MoSrO<sub>3</sub>(021) slab (C2/m, No. 12) by r2SCAN+U -> energy of adsorption of CO at a metal or metalloid ion site -0.98 eV
La4NiO8 (Cmmm), (110) surface by r2SCAN+U -> energy of adsorption of CO at a metal or metalloid ion site -0.39 eV
TcNiCu<sub>2</sub>O<sub>4</sub>(001) slab (P-1, No. 2), on: cation by r2SCAN+U -> energy of adsorption of CO at a metal or metalloid ion site -0.87 eV
CuMn2AlO6 (C2/c), (001) surface, on: cation by r2SCAN+U -> energy of adsorption of CO at a metal or metalloid ion site -2.11 eV, energy of adsorption of H<sub>2</sub>O at a metal or metalloid ion site -1.33 eV, adsorption energy difference (CO minus H<sub>2</sub>O) at a metal or metalloid cation site -0.78 eV
Co2Cr3O12 (Pbcn), (100) surface, on: cation by r2SCAN -> energy of adsorption of CO at a metal or metalloid ion site -1.39 eV, energy of adsorption of H<sub>2</sub>O at a metal or metalloid ion site -1.68 eV, adsorption energy difference (CO minus H<sub>2</sub>O) at a metal or metalloid cation site 0.30 eV
In<sub>8</sub>ZrRuB<sub>10</sub>O<sub>30</sub>(013) slab (P-1, No. 2), on: cation by r2SCAN -> energy of adsorption of CO at a metal or metalloid ion site -3.02 eV
OsGdSr<sub>2</sub>O<sub>6</sub>(111) slab (C2/m, No. 12) by r2SCAN -> energy of adsorption of CO at a metal or metalloid ion site -1.57 eV
Ca<sub>6</sub>Zr<sub>7</sub>TiB<sub>14</sub>O<sub>42</sub>(12-32) slab (R-3, No. 148), on: cation by r2SCAN -> energy of adsorption of CO at a metal or metalloid ion site -1.16 eV, adsorption energy difference (CO minus H<sub>2</sub>O) at a metal or metalloid cation site -0.14 eV
Mo<sub>3</sub>CuCsO<sub>10</sub>(001) slab (Pnma, No. 62), on: cation by r2SCAN+U -> energy of adsorption of CO at a metal or metalloid ion site -1.18 eV, energy of adsorption of H<sub>2</sub>O at a metal or metalloid ion site -0.59 eV, adsorption energy difference (CO minus H<sub>2</sub>O) at a metal or metalloid cation site -0.59 eV
Rh<sub>2</sub>S<sub>3</sub>O<sub>12</sub>(01-12) slab (R-3, No. 148), on: cation by r2SCAN -> energy of adsorption of CO at a metal or metalloid ion site -2.17 eV, energy of adsorption of H<sub>2</sub>O at a metal or metalloid ion site -2.01 eV, adsorption energy difference (CO minus H<sub>2</sub>O) at a metal or metalloid cation site -0.17 eV
Sr2CeRuO6 (P21/c), (11-2) surface, on: cation by r2SCAN -> energy of adsorption of CO at a metal or metalloid ion site -1.83 eV
Co<sub>3</sub>CuLi<sub>4</sub>NaSi<sub>3</sub>O<sub>12</sub>(010) slab (Pc, No. 7), on: cation by r2SCAN+U -> energy of adsorption of CO at a metal or metalloid ion site -1.51 eV, energy of adsorption of H<sub>2</sub>O at a metal or metalloid ion site -0.76 eV, adsorption energy difference (CO minus H<sub>2</sub>O) at a metal or metalloid cation site -0.75 eV
FeVSi2O6 (Pbca), (010) surface, on: cation, u: V 2.5 by r2SCAN+U with 2.5 eV on V -> energy of adsorption of CO at a metal or metalloid ion site -0.92 eV, energy of adsorption of H<sub>2</sub>O at a metal or metalloid ion site -1.30 eV, adsorption energy difference (CO minus H<sub>2</sub>O) at a metal or metalloid cation site 0.38 eV
Cu2O (Fd-3m), (111) surface, on: cation by r2SCAN -> energy of adsorption of CO at a metal or metalloid ion site -1.06 eV, energy of adsorption of H<sub>2</sub>O at a metal or metalloid ion site -0.63 eV, adsorption energy difference (CO minus H<sub>2</sub>O) at a metal or metalloid cation site -0.44 eV
Ti<sub>10</sub>O<sub>13</sub>(010) slab (C2/m, No. 12), on: cation, u: Ti 3 by r2SCAN+U with 3 eV on Ti -> energy of adsorption of CO at a metal or metalloid ion site -1.20 eV, energy of adsorption of H<sub>2</sub>O at a metal or metalloid ion site -0.85 eV, adsorption energy difference (CO minus H<sub>2</sub>O) at a metal or metalloid cation site -0.34 eV
Mn<sub>5</sub>O<sub>8</sub>(100) slab (C2/m, No. 12), on: cation by r2SCAN+U -> energy of adsorption of CO at a metal or metalloid ion site -0.56 eV, energy of adsorption of H<sub>2</sub>O at a metal or metalloid ion site -0.95 eV, adsorption energy difference (CO minus H<sub>2</sub>O) at a metal or metalloid cation site 0.38 eV
TlBO<sub>3</sub>(10-14) slab (R-3c, No. 167), on: cation by r2SCAN -> energy of adsorption of CO at a metal or metalloid ion site -0.31 eV
VO(010) slab (Pmmn, No. 59), on: cation by r2SCAN+U -> energy of adsorption of CO at a metal or metalloid ion site -1.25 eV, energy of adsorption of H<sub>2</sub>O at a metal or metalloid ion site -0.68 eV, adsorption energy difference (CO minus H<sub>2</sub>O) at a metal or metalloid cation site -0.58 eV
VCu<sub>3</sub>O<sub>4</sub>(10-1) slab (C2/c, No. 15), on: cation by r2SCAN+U -> energy of adsorption of CO at a metal or metalloid ion site -1.51 eV, energy of adsorption of H<sub>2</sub>O at a metal or metalloid ion site -1.00 eV, adsorption energy difference (CO minus H<sub>2</sub>O) at a metal or metalloid cation site -0.51 eV
Mo<sub>2</sub>O<sub>3</sub>(111) slab (Ia-3, No. 206), on: cation by r2SCAN+U -> energy of adsorption of CO at a metal or metalloid ion site -1.06 eV
LiCuWO4 (R-3), (21-31) surface, on: cation by r2SCAN+U -> energy of adsorption of CO at a metal or metalloid ion site -0.33 eV, energy of adsorption of H<sub>2</sub>O at a metal or metalloid ion site -0.87 eV, adsorption energy difference (CO minus H<sub>2</sub>O) at a metal or metalloid cation site 0.54 eV
WGdO<sub>4</sub>Cl(001) slab (C2/m, No. 12), on: cation by r2SCAN -> energy of adsorption of CO at a metal or metalloid ion site -0.45 eV, energy of adsorption of H<sub>2</sub>O at a metal or metalloid ion site -1.01 eV, adsorption energy difference (CO minus H<sub>2</sub>O) at a metal or metalloid cation site 0.55 eV
Ti<sub>6</sub>Cu<sub>2</sub>O<sub>13</sub>(110) slab (C2/m, No. 12), on: cation by r2SCAN+U -> energy of adsorption of CO at a metal or metalloid ion site -0.59 eV, energy of adsorption of H<sub>2</sub>O at a metal or metalloid ion site -0.94 eV, adsorption energy difference (CO minus H<sub>2</sub>O) at a metal or metalloid cation site 0.35 eV
TcNi<sub>4</sub>Mg<sub>13</sub>O<sub>18</sub>(001) slab (P4/nmm, No. 129), on: cation by r2SCAN+U -> energy of adsorption of CO at a metal or metalloid ion site -3.07 eV, energy of adsorption of H<sub>2</sub>O at a metal or metalloid ion site -0.91 eV